Simulation summary

At the HSE06 level, O5 S1 W2 (space group P4mm, No. 99) shows a hole mass (harmonic mean over directions) of 1.510 m_e.
At the r²SCAN level, Ag6 As5 Ba2 (space group I4/mmm, No. 139) shows a formation energy of -0.44 eV per atom.
According to HSE06, cubic perovskite SrFeO3 has a density of states within about 0.4 eV of the Fermi level of 0.078 states/eV per atom, a spin polarisation near the Fermi level of 98.75 %, a shear modulus (Hill average) of 103.9 GPa, a Young's modulus (Hill average) of 258.4 GPa, an elastic constant C11 of 284.6 GPa and an elastic constant C12 of 109.5 GPa.
At the PBEsol level, Ag2 F8 Ga1 Ni1 (space group Cmmm, No. 65) (remark: without LO-TO splitting) shows a highest zone-center phonon of 542 cm⁻¹.
At the vdW-DF2 level, Be incorporated on the In sublattice (Be_In) (site 2 of 2) in bixbyite In2O3 (space group Ia-3, No. 206) (1 in 16) (remark: doubtful: it includes the strain energy of another functional's geometry) shows a substitution energy of 0.31 eV.
According to r²SCAN, a neutral missing Ga atom (V_Ga) (site 2 of 4) in Al1 Ga4 In1 Sb6 (space group Pm, No. 6) (24-atom cell) has a mean outward shift of the defect site's first shell of neighbours of -0.184 Å and a largest shift of a host atom of 0.251 Å.
According to HSE06, Fe6 Ga6 Mn1 (space group Immm, No. 71) has a density of states within about 0.4 eV of the Fermi level of 0.287 states/eV per atom, a spin polarisation near the Fermi level of -42.55 % and a largest spin moment on one atom of 4.141 μB.
At the N12 level, a neutral missing In atom (V_In) in Ag1 Cl6 Fr2 In1 (space group Fm-3m, No. 225) (40-atom cell) (remark: doubtful: the moment doesn't fit the electron count, so bands are partly filled on this k-mesh) shows a net spin moment of the cell of 1.75 μB and a largest spin moment on one atom of 0.194 μB.